Calculations on a neutral O interstitial in NaLiSiH6 in F-43m (36-atom cell) with r2SCAN yield a calculated widest gap near the Fermi level of 2.489 eV and a calculated gap between filled and empty levels of 2.489 eV.

Calculations on a (001) slab of TiGeSi in C2/c (10.8 Å thick film) with PBE yield a density of states within about 0.2 eV of the Fermi level of 0.660 states/eV per atom.

Calculations on a bismuth-for-hafnium substitution (Bi_Hf) (site 2 of 2) in ordered Hf0.8Ti0.2Se2 in C2/m (Bi doping level: 25%) with r2SCAN yield a density of states within about 0.4 eV of the Fermi level of 0.220 states/eV per atom.

Calculations on a (11-20) slab of GaBP2 in P3m1 (7.0 Å thick film) with HSE06@PBE yield a calculated smallest direct gap of 1.899 eV.